Computed values

| Formula | Symmetry | System | Functional | Remark | Initial-state E_B(defective) − E_B(pristine) for As 3d, averaged over 2 atoms 2.8 Å from the defect center [eV] | Initial-state As 3d BE shift vs. pristine bulk (one atom, 2.9 Å from defect center) [eV] | Initial-state As 3d core-level binding energy shift relative to the pristine crystal, averaged over 2 atoms at 4.4 Å from the defect center (lower value of 2 inequivalent site types at that distance) [eV] | Mean As 3d BE shift vs. defect-free bulk in the initial-state approximation (2 atoms 4.4 Å from the defect centre, higher-valued of 2 groups at this distance) [eV] | Initial-state E_B(defective) − E_B(pristine) for As 3d, averaged over 2 atoms 5.7 Å from the defect center [eV] |
|---|---|---|---|---|---|---|---|---|---|
| CuAu-I ordered InGaAs2 | P-4m2 | Be on Ga's site next to a vacancy of As, In and Ga in alternate (001) planes (the real alloy is mostly random), charge +2 | DFT-r2SCAN | such values missed their lab check; one k-point can split like atoms by about 0.3 eV | 0.18 | 0.11 | 0.55 | 0.60 | 0.55 |